Simulation summary

At the DFT (r2SCAN) level, InRu5Ta4 (P4/mmm, no. 123) shows a magnetization M of 0.2 μB/atom.

At the r2SCAN+rVV10 level, UBaBr6 (Cc, no. 9) shows a zz component of the Ba electric-field-gradient tensor in its principal axis system of 4.35 ×10²¹ V/m², a barium electric field gradient (EFG) asymmetry parameter of 0.54, a magnitude of e²qQ/h at the Ba site of 24.8 MHz and a highest pure quadrupole resonance frequency of barium of 13.0 MHz.

According to DFT (r2SCAN), AuPdCaBa (R3m, no. 160) has a DOS(E_F) of 0.44 per eV per atom.

At the DFT (r2SCAN) level, Ga3Ni4 (R-3, no. 148) shows an average volume per atom of 12 Å3/atom.

At the DFT (r2SCAN) level, AuNi2Ba8 (C2/m, no. 12) shows a ρλ along the worst axis of 56.2 ×10⁻¹⁶ Ω m².

At the DFT (r2SCAN) level, GaYRb2Si4O12 (C2/c, no. 15) shows a zz component of the Y electric-field-gradient tensor in its principal axis system of 12.6 ×10²¹ V/m², an yttrium electric field gradient (EFG) asymmetry parameter of 0.51, a zz component of the Ga electric-field-gradient tensor in its principal axis system of 2.90 ×10²¹ V/m², a gallium electric field gradient (EFG) asymmetry parameter of 0.38, a magnitude of e²qQ/h at the Ga site of 12.0 MHz and a highest pure quadrupole resonance frequency of gallium of 6.13 MHz.

At the DFT (r2SCAN) level, La3Si2O8F (C2/c, no. 15) shows a closest Si–O contact distance of 1.62 Å, a closest La–O contact distance of 2.43 Å and a closest La–F contact distance of 2.52 Å.

According to DFT (r2SCAN), AlMoHf (Amm2, no. 38) has an abs. cross section per particle volume (small sphere in water, 400–700 nm) of 13 μm²/μm³ and an abs. cross section per particle volume (small sphere in water, 700–1350 nm) of 4.2 μm²/μm³.

At the GW (G₀W₀@r2SCAN) level, PdBaF4 (I4/mcm, no. 140) shows a computed energy gap of 5.4 eV.

At the DFT (r2SCAN) level, antiperovskite CuMn3N (Pm-3m, no. 221) shows a shear modulus of 98.6 GPa, a modulus of elasticity of 237 GPa, a negative ratio of transverse to axial strain of 0.20, a mass density of 6.60 g/cc, a bulk modulus B of 132 GPa and a universal anisotropy index (5G_V/G_R + K_V/K_R − 6) of 0.06.

According to hybrid DFT (HSE06), Sr4Nb2O9 (P63/m) has a computed E_g^dir of 5.52 eV and a computed band gap with SOC of 5.42 eV.

According to DFT (r2SCAN), tetragonal Y2Ge2O7 has a pressure coefficient of the band gap dE_g/dP of 37.6 meV/GPa, a computed volumetric deformation potential of the energy gap of -5.55 eV, a computed dE_g^dir/d ln V of -5.55 eV and a bulk modulus B of 148 GPa.

According to r2SCAN+rVV10, Ra2PCl (R-3m, no. 166) has a hull distance of 0.0 meV atom⁻¹, an E_coh per atom of 3.90 eV/atom, a mass density of 5.65 g/cc and an energy of formation including the spin-orbit interaction of -1.851 eV/atom.

At the r2SCAN+rVV10 level, Gd4CoI5 (P-1) shows a closest Gd–Co contact distance of 2.53 Å and a closest Gd–I contact distance of 3.13 Å.

At the DFT (r2SCAN) level, PuLi8O6 (R-3, no. 148) shows an effective hole mass parallel to the ab plane of 42 m_0 and a c-axis hole effective mass of 14 m_0.

According to DFT (r2SCAN), PtNiMn2Sb2 (R3m, no. 160) (remark: metallic, and in good metals electrons carry most of the heat) has a Pugh's ductility index (B/G) of 2.63, a longitudinal speed of sound of 4.35 km/s, a shear-wave speed c_s of 2.19 km/s, a Debye-averaged speed of sound of 2.45 km/s, a Debye temperature (Θ_D) of 276 K and a lower limit of lattice thermal conductivity of 0.69 W m⁻¹ K⁻¹.